4H-SiC (P63mc) with N on 2.08% of the Si sites (1.0×10²¹ cm⁻³), periodic array of neutral dopants, site beside 4 C (hexagonal), at the undoped r2SCAN lattice, site symmetry 3m, no spin-orbit coupling; LAK on r2SCAN geometries (remark: not checked against measurements; another form is close in energy, and other methods may prefer it); theoretical mean energy of the second-lowest minority-spin impurity band in the gap (above the valence band edge) 2.45 eV; theoretical bottom of the second-lowest minority-spin impurity band in the gap (above the valence band edge) 2.42 eV; theoretical top of the second-lowest minority-spin impurity band in the gap (above the valence band edge) 2.49 eV; filling of the second-lowest minority-spin impurity band in the gap 0.0 %; share on N of the second-lowest minority-spin impurity band in the gap 28 %; weight of the second-lowest minority-spin in-gap impurity band on the atoms neighboring N 34 %
4H-SiC (P63mc) with Ga on 1.56% of the C sites (7.6×10²⁰ cm⁻³), periodic array of neutral dopants, site beside 4 Si (hexagonal), at the undoped r2SCAN lattice, site symmetry 3m, no spin-orbit coupling; r2SCAN (remark: not checked against measurements; another form is close in energy, and other methods may prefer it); theoretical mean energy of the second-lowest minority-spin impurity band in the gap (above the valence band edge) 1.22 eV; theoretical bottom of the second-lowest minority-spin impurity band in the gap (above the valence band edge) 0.95 eV; theoretical top of the second-lowest minority-spin impurity band in the gap (above the valence band edge) 1.43 eV; filling of the second-lowest minority-spin impurity band in the gap 50 %; share on Ga of the second-lowest minority-spin impurity band in the gap 31 %; weight of the second-lowest minority-spin in-gap impurity band on the atoms neighboring Ga 25 %
4H-SiC (P63mc) with In on 2.08% of the C sites (1.0×10²¹ cm⁻³), periodic array of neutral dopants, site beside 4 Si (hexagonal), at the undoped r2SCAN lattice, site symmetry 3m, no spin-orbit coupling; TASK on r2SCAN geometries (remark: not checked against measurements; another form is close in energy, and other methods may prefer it); theoretical mean energy of the second-lowest minority-spin impurity band in the gap (above the valence band edge) 1.88 eV; theoretical bottom of the second-lowest minority-spin impurity band in the gap (above the valence band edge) 1.77 eV; theoretical top of the second-lowest minority-spin impurity band in the gap (above the valence band edge) 1.96 eV; filling of the second-lowest minority-spin impurity band in the gap 50 %; share on In of the second-lowest minority-spin impurity band in the gap 32 %; weight of the second-lowest minority-spin in-gap impurity band on the atoms neighboring In 25 %
N-doped 4H-SiC (P6₃mc, 1.3×10²¹ cm⁻³, 2.78% of Si sites substituted), periodic array of neutral dopants, site beside 4 C (quasi-cubic), at the undoped r2SCAN lattice, site symmetry m, no spin-orbit coupling; r2SCAN (remark: not checked against measurements; another form is close in energy, and other methods may prefer it; the valence band edge is ill-defined); theoretical mean energy of the second-lowest minority-spin impurity band in the gap (above the valence band edge) 2.07 eV; theoretical bottom of the second-lowest minority-spin impurity band in the gap (above the valence band edge) 1.65 eV; theoretical top of the second-lowest minority-spin impurity band in the gap (above the valence band edge) 2.34 eV; filling of the second-lowest minority-spin impurity band in the gap 0.0 %; share on N of the second-lowest minority-spin impurity band in the gap 28 %; weight of the second-lowest minority-spin in-gap impurity band on the atoms neighboring N 31 %